Computed values

| Crystal | Symmetry | Method | Remark | Formation energy [eV per atom] |
|---|---|---|---|---|
| NbZrHfS6 | No. 149 | HSE06+D3(BJ) | doubtful: it includes the strain energy of another functional's geometry | -1.58 |
| NbTa2SiC4 | No. 156 | GGA-PBEsol | - | 0.06 |